First-principles data

Ge dangling bond back-bonded to two Ge and one O near the HfO2/Ge(001) interface, 0.4 Å into the Ge from interface 2, the lower (001) face of Ge against HfO2, total charge 0, reaction: Ge-H + H2O → Ge-OH + H2 by HISS (remark: one path at one site in one model; an end point may not be fully relaxed; may include a change elsewhere in the stack; the path dips below its start; not checked against measurements) => reaction energy (final less initial state) 0.00 eV
indium zinc oxide (amorphous, 2 In per 1 Zn), In atom (bonded to 6 O; 3.81 Å from the defect) at an O vacancy holding two H (charge 0; as two H on metals; the missing O was bonded to 4 In; nearest metals In at 1.9 Å, In at 2.1 Å, In at 2.4 Å, In at 2.6 Å and In at 3.4 Å) by LAK on r2SCAN geometries (remark: such values missed their lab check, which had only other elements; a learned potential made the glass) => quadrupole coupling C_Q of ¹¹⁵In 222 MHz